Calculated properties

[HSE06 ΔSCF on r2SCAN+rVV10 geometries] silicon (100) surface (2×1) whose dimers each carry one hydrogen atom and one OH group, with all the groups on the same side of the row, N atom (bonded to 2 C and Ta; N-C 1.45 to 1.46 Å, N-Ta 1.98 Å) of intact adsorbed Ta(NMe2)5, coverage 0.85 per nm² (remark: not checked against measurements; the surface is metastable, as it has a lower form): core-level N 1s binding-energy shift (relative to N bonded to 2 C and Ta in gaseous Ta(NMe2)5, a mean over 5 such atoms) = -0.21 eV
[PBEsol on r2SCAN geometries] NiSi (Pnma), interstitial Nb (remark: not checked against measurements; it pushes an atom of Ni off its site): solution energy (against bulk Nb) = 2.55 eV
[r2SCAN-D4//ωB97X-D3(BJ)] reactant complex of the gas-phase ligand exchange Ni(EtCp)2 + Al(CH3)3 → Ni(EtCp)(CH3) + Al(EtCp)(CH3)2, triplet (remark: not checked against measurements): enthalpy at 298 K relative to the separated reactants = -45.9 kJ/mol
[r2SCAN-D4/SMD//B3LYP-D4] aqueous cleavage of the Ti-N bond of Ti(OOH)(OH)2-NHTi(OH)3 (a cluster model of titanium nitride in peroxide) by HF2⁻, 3 further explicit waters, etchant at 1 mol/L, a path on which the metal first binds the new group (remark: this method missed its lab check; includes the metal's uptake of water; the metal may hold too few waters; forms with a further bridge, which can be much lower, were left out): Gibbs energy of the reactant complex relative to the separated reactants (25 °C) = -9.8 kJ/mol, Gibbs energy of the first transition state relative to the separated reactants (Ti-F forms, 25 °C) = -3.1 kJ/mol, Gibbs energy of the intermediate relative to the separated reactants (with the bond whole and a new group other than water on the metal, 25 °C) = -50.5 kJ/mol, Gibbs energy of the product complex relative to the separated reactants (25 °C) = -111.5 kJ/mol
[RPBE] Re migration along the Σ5 (210)[001] symmetric tilt grain boundary in fcc Rh (remark: the same calculation in r2SCAN missed its lab check): migration barrier of the pair of substitutional Re and a vacancy on Rh sites (along [001]) = 1.50 eV, migration barrier of the pair of substitutional Re and a vacancy on Rh sites (along [1-20]) = 1.51 eV, migration barrier of the Re interstitial or interstitialcy (along [001]) = 0.96 eV, migration barrier of the Re interstitial or interstitialcy (along [1-20]) = 1.29 eV
[DD-PBE0 + transition-state theory with r2SCAN prefactors] V_O defect in amorphous In-Ga oxide, In/Ga = 3/1, 180-atom sample no. 5 (remark: a learned potential made the glass; not checked against measurements; corrected for the glass's own relaxation): log10 of the diffusivity's Arrhenius prefactor in cm²/s (charge +2, 100 to 400 °C) = -1.5
[r2SCAN+rVV10 on rev-vdW-DF2 geometries] bare (001)-oriented monoclinic ZrO2 surface, ordered monolayer of the phosphonic acid C12H27O3P (R-PO(OH)2 → RPO3H* + H*, R = dodecyl, H* on a surface anion) (remark: this kind of calculation missed its lab check; at one density or more, includes a rearrangement of the surface; at one density or more, protons moved, so the layer isn't quite the equation's product): packing density with the lowest energy per molecule (out of 2.48 and 3.73) = 2.48 molecules/nm²
[DFT (r2SCAN)] cubic OsAl (Pm-3m), phosphorus interstitial migration, at the highest saddle for diffusion in three dimensions, P next to 3 Al and 6 Os, host Al displaced off the lattice sites: vibrational energy ħω of P in the fixed host (lower of two modes across the path) = 59 meV, vibrational energy ħω of P in the fixed host (higher of two modes across the path) = 70 meV
[r2SCAN on HSE06 geometries] hexagonal La2O3 (P-3m1), Co on La's site, charge -2, spin 1, about C1 symmetry, nucleus: O with 1 Co at 1.91 Å and 3 La at 2.39 to 2.43 Å, 1.91 Å from the atom with the most spin, mean of 2 alike (remark: in a test radical the isotropic part was over 25% off the all-electron value): isotropic ¹⁷O hyperfine coupling a = -3.20 MHz, axial ¹⁷O hyperfine coupling b (A∥ = a + 2b) = -2.33 MHz
[ωB97M-V//r2SCAN+rVV10] hydroxylated TiO2 (anatase) (001), 4.7 terminal OH/nm^2, reaction O-H* + Ti(C5Me5)(OMe)3 → O-Ti(OMe)3* + C5Me5H (first ligand exchange), 1.28 nm² cell (remark: not checked against measurements): adsorption energy before reaction (negative if bound) = -1.35 eV, reaction energy (from the separated reactants to the separated products) = -0.61 eV, reaction energy (from the separated reactants to the separated products, at the best site found) = -1.35 eV, reaction energy (from the separated reactants to the adsorbed products, before desorption) = -0.54 eV, desorption energy of the gaseous product = -0.07 eV
[ωB97M-V//r2SCAN+rVV10 with a CCSD(T) cluster correction] β-Si3N4(0001) surface with 6.0 NH2 and 6.0 NH groups per nm², etch step (*N)2(*NH)Si(NH2) + HF(g) + HF(g) → (*N)(*NH)SiF(NH2) + *NH + HF(g) (HF breaking the Si-N back bond (to *N), with a second HF as the proton's relay), 1.50 nm² cell (remark: not checked against measurements; a proton is already shared or passed in the adsorbed state): co-adsorption energy of both molecules before reaction (negative if bound) = -1.30 eV
[TASK] Hf on In's site near the interface of amorphous HfO2 on amorphous In3GaZn2O8, 4.6 Å into the amorphous In3GaZn2O8 from interface 1, at a site bonded to 6 O (remark: one site in one model; shallow levels aren't counted): stable charge across the gap of amorphous In3GaZn2O8 = 1 e